Calculations on SrCuCoF6 [C2] with r2SCAN+U and HSE06 yield a longitudinal piezoelectric e constant maximised over direction of 0.40 C/m², a largest longitudinal piezoelectric modulus d of 9.4 pC/N, a largest shear piezoelectric strain coefficient of 20.7 pC/N, an absolute hydrostatic piezoelectric constant dh of 2.2 pC/N, a maximum longitudinal piezoelectric voltage coefficient of 152 mV m/N and a max. thickness-mode k² of 2.5 %.
Calculations on ordered AgInSe1.5S0.5 [C2] with r2SCAN+rVV10 and r2SCAN yield a longitudinal piezoelectric e constant maximised over direction of 0.33 C/m², a largest longitudinal piezoelectric modulus d of 9.8 pC/N, a maximum longitudinal piezoelectric voltage coefficient of 97.0 mV m/N, a max. thickness-mode k² of 1.7 %, a peak electromechanical coupling k² of the shear thickness mode of 4.3 % and a maximum e31,f of a clamped film of 0.42 C/m².
Calculations on B5 F3 O7 Pb1 [Cmc21] with DFT (r2SCAN) yield a longitudinal piezoelectric e constant maximised over direction of 0.45 C/m², a largest longitudinal piezoelectric modulus d of 9.2 pC/N, a largest shear piezoelectric strain coefficient of 8.7 pC/N, an absolute hydrostatic piezoelectric constant dh of 8.4 pC/N, a maximum longitudinal piezoelectric voltage coefficient of 121 mV m/N and a max. thickness-mode k² of 5.1 %.
With DFT (r2SCAN), we obtain for CuAlGeS4 [I-4] a longitudinal piezoelectric e constant maximised over direction of 0.16 C/m², a largest longitudinal piezoelectric modulus d of 2.1 pC/N, a largest shear piezoelectric strain coefficient of 5.7 pC/N, an absolute hydrostatic piezoelectric constant dh of 0.0 pC/N, a maximum longitudinal piezoelectric voltage coefficient of 27.9 mV m/N and a max. thickness-mode k² of 0.3 %.
Calculations on Ag1 F6 Pd1 [Cc] with r2SCAN and HSE06 yield a longitudinal piezoelectric e constant maximised over direction of 0.33 C/m², an absolute hydrostatic piezoelectric constant dh of 5.3 pC/N, a maximum longitudinal piezoelectric voltage coefficient of 88.9 mV m/N, a max. thickness-mode k² of 3.0 % and a maximum e31,f of a clamped film of 0.53 C/m².
With r2SCAN+U and HSE06, we obtain for Co1 In2 O6 Sn1 [R3] a longitudinal piezoelectric e constant maximised over direction of 0.94 C/m², a largest longitudinal piezoelectric modulus d of 4.5 pC/N, a largest shear piezoelectric strain coefficient of 4.3 pC/N, an absolute hydrostatic piezoelectric constant dh of 3.9 pC/N, a maximum longitudinal piezoelectric voltage coefficient of 34.4 mV m/N and a max. thickness-mode k² of 3.0 %.
Calculations on V2Fe3Ge2 [R3m] with DFT (r2SCAN) yield a longitudinal piezoelectric e constant maximised over direction of 2.36 C/m², a largest longitudinal piezoelectric modulus d of 9.7 pC/N, a largest shear piezoelectric strain coefficient of 17.9 pC/N, an absolute hydrostatic piezoelectric constant dh of 0.3 pC/N, a maximum longitudinal piezoelectric voltage coefficient of 13.5 mV m/N and a max. thickness-mode k² of 2.0 %.
With DFT (r2SCAN), we obtain for Bi3 O9 Sb1 Ti1 [P21] a longitudinal piezoelectric e constant maximised over direction of 4.47 C/m², a largest longitudinal piezoelectric modulus d of 24.1 pC/N, a largest shear piezoelectric strain coefficient of 23.2 pC/N, an absolute hydrostatic piezoelectric constant dh of 41.8 pC/N, a maximum longitudinal piezoelectric voltage coefficient of 38.4 mV m/N and a max. thickness-mode k² of 20.4 %.
With r2SCAN+rVV10 and r2SCAN, we obtain for Ag1 Al1 Se4 Sn1 [I-4] a longitudinal piezoelectric e constant maximised over direction of 0.23 C/m², a largest longitudinal piezoelectric modulus d of 5.4 pC/N, a largest shear piezoelectric strain coefficient of 11.8 pC/N, an absolute hydrostatic piezoelectric constant dh of 0.0 pC/N, a maximum longitudinal piezoelectric voltage coefficient of 60.9 mV m/N and a max. thickness-mode k² of 0.9 %.
Calculations on InAsO3 [R3m] with DFT (r2SCAN) yield a longitudinal piezoelectric e constant maximised over direction of 0.91 C/m², a largest longitudinal piezoelectric modulus d of 16.5 pC/N, a largest shear piezoelectric strain coefficient of 31.7 pC/N, an absolute hydrostatic piezoelectric constant dh of 2.7 pC/N, a maximum longitudinal piezoelectric voltage coefficient of 197 mV m/N and a max. thickness-mode k² of 8.3 %.
Calculations on MgZn3S4 [P-43m] with DFT (r2SCAN) yield a longitudinal piezoelectric e constant maximised over direction of 0.21 C/m², a largest longitudinal piezoelectric modulus d of 2.4 pC/N, a largest shear piezoelectric strain coefficient of 4.2 pC/N, an absolute hydrostatic piezoelectric constant dh of 0.0 pC/N, a maximum longitudinal piezoelectric voltage coefficient of 34.0 mV m/N and a max. thickness-mode k² of 0.5 %.
With r2SCAN+U and HSE06, we obtain for Fe2 La2 O7 Sr1 [I4mm] a longitudinal piezoelectric e constant maximised over direction of 2.09 C/m², a largest longitudinal piezoelectric modulus d of 10.8 pC/N, a largest shear piezoelectric strain coefficient of 11.4 pC/N, an absolute hydrostatic piezoelectric constant dh of 3.8 pC/N, a maximum longitudinal piezoelectric voltage coefficient of 35.6 mV m/N and a max. thickness-mode k² of 5.5 %.
With DFT (r2SCAN), we obtain for Hf1 Mg1 O6 W1 [P42nm] a longitudinal piezoelectric e constant maximised over direction of 0.15 C/m², a largest longitudinal piezoelectric modulus d of 0.7 pC/N, a largest shear piezoelectric strain coefficient of 1.5 pC/N, an absolute hydrostatic piezoelectric constant dh of 0.4 pC/N, a maximum longitudinal piezoelectric voltage coefficient of 2.6 mV m/N and a max. thickness-mode k² of 0.0 %.
With DFT (r2SCAN), we obtain for Ag1 Al1 O4 Si1 [I-4] a longitudinal piezoelectric e constant maximised over direction of 0.27 C/m², a largest longitudinal piezoelectric modulus d of 3.7 pC/N, a largest shear piezoelectric strain coefficient of 7.5 pC/N, an absolute hydrostatic piezoelectric constant dh of 0.0 pC/N, a maximum longitudinal piezoelectric voltage coefficient of 66.6 mV m/N and a max. thickness-mode k² of 1.0 %.
With DFT (r2SCAN), we obtain for Lu2 O6 W1 [P212121] a longitudinal piezoelectric e constant maximised over direction of 0.31 C/m², a largest longitudinal piezoelectric modulus d of 2.2 pC/N, a largest shear piezoelectric strain coefficient of 10.2 pC/N, an absolute hydrostatic piezoelectric constant dh of 0.0 pC/N, a maximum longitudinal piezoelectric voltage coefficient of 13.8 mV m/N and a max. thickness-mode k² of 0.2 %.
With r2SCAN+U and HSE06, we obtain for O7 Ti2 V2 [P1] a longitudinal piezoelectric e constant maximised over direction of 0.46 C/m², a largest longitudinal piezoelectric modulus d of 2.8 pC/N, a largest shear piezoelectric strain coefficient of 11.3 pC/N, an absolute hydrostatic piezoelectric constant dh of 4.9 pC/N, a maximum longitudinal piezoelectric voltage coefficient of 33.9 mV m/N and a max. thickness-mode k² of 0.4 %.